Computed values

r²SCAN+D3(BJ) predicts that monoclinic ZrSn$_3$Te$_8$ (space group Cm) has a D(E) averaged from about 0.4 eV below to about 0.4 eV above E$_F$ of 0.427 states/eV per atom.
r2SCAN gives cubic FeIr$_3$ (space group Pm-3m) (+0.8% uniaxial strain along [001]) a D(E) averaged from about 0.4 eV below to about 0.4 eV above E$_F$ of 0.938 states/eV per atom, a largest local spin magnetic moment μ$_{spin}$ of 3.194 μB, a total energy per atom referenced to zero strain of 0.745 meV per atom and a uniaxial tensile stress (negative in compression) of 2.213 GPa.